First-principles data

With rev-vdW-DF2, we obtain for the band of the skeletal bend at CH bonded to two C and Ru (mixed with the antisymmetric Ru-C stretch of CH bonded to two C and Ru; the higher in wavenumber of 2 such; one mode per cell) at the reacting site after the step Ru(chd)(CO)3 → Ru(chd)(CO)2* + CO (chd = 1,3-cyclohexadiene) on α-cristobalite SiO2(101) with 4.9 single silanols per nm² (1.6 nm² cell) (remark: not checked against measurements; the product may have lower forms) an IR intensity per cell from the dynamic dipole normal to the surface of 0.2 km/mol.